When B4PNSb2 [R3m] is calculated with PBEsol (remark: without LO-TO splitting), the top optical phonon is 970 cm-1. We ran optB88-vdW on molybdenum diboride [I4_1/amd] (lattice fixed to that of TaB2) and found that its density of states within about 0.2 eV of the Fermi level is 0.471 states/eV per atom.